{"formula": "cassiterite (SnO2)", "case": "Al(Sn), minimum-energy configuration at every charge state", "xc": "DFT-HSE06", "remark": "the supercell may bias an open shell's anisotropy; not checked against measurements", "lowest diagonal component of the elastic dipole tensor in its principal axes, for charge state +1 and a Fermi level at the valence band edge (positive if it swells the crystal) [eV]": -9.2, "intermediate principal double-force moment of the defect (elastic dipole, positive = expansive), charge +1, Fermi level at the top of the valence band [eV]": -6.8, "largest principal elastic dipole component, q = +1, Fermi level referenced to and set at the VBM (positive sign for lattice dilation) [eV]": -5.2}
{"formula": "single Li atom on suspended h-BN monolayer containing one Stone-Wales (5-7-7-5) defect", "case": "adsorbed state reached from the upper face, periodic substrate layer of 72 atoms", "xc": "r2SCAN+rVV10", "remark": "the atom heals the defect", "highest occupied level relative to vacuum on the atom side [eV]": -2.94, "lowest unoccupied molecular orbital (LUMO) energy with respect to the vacuum on the atom's side of the sheet [eV]": -1.73}
{"formula": "reaction CrBr3(g) + e⁻ → CrBr2⁺(g) + Br(g) + 2e⁻", "xc": "ωB97M-V//ωB97X-D3(BJ)", "remark": "not checked against measurements", "thermochemical threshold E_th(0 K) [eV]": 11.63}
{"formula": "process GaHI2(g) + e⁻ → GaHI(g) + I⁺(g) + 2e⁻", "xc": "r2SCAN-D4//ωB97X-D3(BJ)", "remark": "not checked against measurements", "thermochemical threshold E_th(0 K) [eV]": 13.38}
{"formula": "AlH3Cl(ads) → AlH3(ads) + Cl(ads) on the Cu(111) surface", "xc": "rev-vdW-DF2", "remark": "this method missed its lab check", "activation energy from the adsorbed reactant [eV]": 0.57}
{"formula": "the reaction cyclo[CH2CHCHCHCHCH]* → C6H6* + H* on Si-terminated Mo3Si(110)", "xc": "rev-vdW-DF2", "remark": "not checked against measurements", "reaction energy for separately adsorbed reactants and products [eV]": 0.40}
{"formula": "the reaction NH* + O* → OH* + N* on Si-terminated tetragonal WSi2(112)", "xc": "harmonic transition-state theory on optB88-vdW//rev-vdW-DF2", "remark": "the same calculation in rev-vdW-DF2 missed its lab check on barriers", "log10 of the reverse rate constant in s⁻¹ at 300 °C, per site at unit coverages": 7.0}
{"formula": "CH3CH2CHCH2(ads) → CH3CHCHCH2(ads) + H(ads) on the Ru(10-11) surface", "xc": "optB88-vdW//rev-vdW-DF2", "remark": "not checked against measurements", "reaction energy for separately adsorbed reactants and products [eV]": -0.49}
{"formula": "monoclinic (P21/c) ZrO2 with Zn on 3.12% of the cation sites and compensating vacancies on 1.56% of the O sites", "case": "clamped to the polar phase's (001) plane at -2% biaxial strain, in its own lowest orientation, one quasi-random Zr31ZnO63 cell", "xc": "DFT (LDA)", "remark": "not checked against measurements", "pseudocubic short-axis length [Å]": 4.913, "intermediate pseudocubic lattice parameter [Å]": 5.101, "longest pseudocubic lattice constant [Å]": 5.325}
{"formula": "the gas-phase ion-pair formation e⁻ + PH2(iPr) → PH(iPr)⁺ (rearranged) + H⁻ + e⁻", "xc": "B2GP-PLYP-D3(BJ)//ωB97X-D3(BJ)", "remark": "not checked against measurements", "thermochemical threshold E_th(0 K) [eV]": 10.63}
{"formula": "isolated F adatom on free-standing single-layer antimonene (β phase)", "xc": "DFT-HSE06", "remark": "such sites, shapes and spins missed their lab check", "perpendicular height of the F atom above the sheet's outermost atomic plane for q = 0 [Å]": 1.50, "Bader charge on F (q = 0) [e]": -0.77, "total magnetic moment (spin only) in charge state -1 [μB]": 0.0, "F–Sb bond length to the nearest neighbor (q = -1) [Å]": 2.48, "perpendicular height of the F atom above the sheet's outermost atomic plane for q = -1 [Å]": 1.08, "Bader charge on F (q = -1) [e]": -0.84}
{"formula": "interstitial O in amorphous In-Ga-Zn oxide (In:Ga:Zn = 2:3:1)", "case": "at a site where it rests at charge 0 as a peroxide ion, with O bonded to Ga at 1.93 Å, Ga at 1.96 Å, and O bonded to Ga at 2.00 Å, Ga at 2.07 Å, Fermi level at the conduction band minimum, against ½O2", "xc": "HSE06 (relaxed in HSE06)", "remark": "a learned potential made the glass; not checked against measurements, and a related check on crystals missed; one site in one model; includes a lasting rearrangement of the glass", "formation energy at charge -1 [eV]": 0.68, "formation energy at charge -2 [eV]": -0.75}
{"formula": "the reaction CHOH* → CH* + OH* on Ir(111) precovered with 7.8 CH per nm²", "case": "1.03 nm² cell", "xc": "harmonic transition-state theory on RPBE//rev-vdW-DF2", "log10 of the rate constant of the forward reaction in s⁻¹ at 200 °C": 2.9, "log10 of the rate constant of the forward reaction in s⁻¹ at 300 °C": 4.6, "log10 of the rate constant of the forward reaction in s⁻¹ at 400 °C": 5.8, "log10 of the reverse rate constant in s⁻¹ at 300 °C, per site at unit coverages": 5.1}
{"formula": "4H-SiC", "sg": "P63mc", "case": "O(C), at the k site of the C sublattice, magnetization 1 μB (charge state +1) and 0 μB (charge state 0), metastable geometry in charge state +1", "xc": "r2SCAN + one-dimensional multiphonon theory with HSE06 coupling", "remark": "from an extrapolated curve; such values missed their lab check badly, and real capture can be far faster", "hole capture cross-section σ_p at 300 K via direct multiphonon emission, defect charge q = 0 before capture [cm²]": 6.4e-16}
{"formula": "bare Mo(110)", "case": "reaction BuCCH → C6H9* + H* (by C-H scission; BuCCH = 1-hexyne), 1.12 nm² cell", "xc": "rev-vdW-DF2//r2SCAN+rVV10", "remark": "r2SCAN+rVV10 missed its lab check on barriers", "surface reaction barrier starting from the adsorbed state [eV]": 1.06, "ΔE‡ relative to the separated reactants [eV]": -3.19}
{"formula": "the gas-phase ion-pair formation e⁻ + RuCl2(CO)3 → RuCl(CO)3⁺ + Cl⁻ + e⁻", "xc": "B2GP-PLYP-D3(BJ)//ωB97X-D3(BJ)", "remark": "not checked against measurements", "thermochemical threshold E_th(0 K) [eV]": 7.56}